r²SCAN ΔSCF on HSE06 geometries predicts that a Si atom (bonded to 1 H at 1.58 Å, 1 O at 1.63 Å and 2 Si at 2.34 to 2.37 Å; bonded to the added H; 2.4 Å into the Si from the interface) at interstitial H (charge +1; 1.9 Å into the Si from the interface) in a stack of SiO<sub>2</sub>/Si(001) (model 2) (remark: atoms' shifts narrowly missed their lab check; one small model of the interface; the frozen core made Si's shifts 12% too large in test molecules) has a core-level Si 2p binding-energy shift (relative to the mean line inside the Si without the defect) of 1.97 eV.